FeGe (space group Pnma) by r2SCAN => heat of formation 0.1 eV per atom
IPTe (space group R3m) by HSE06+D3 => magnetic moment per atom 0.0 μ_B/atom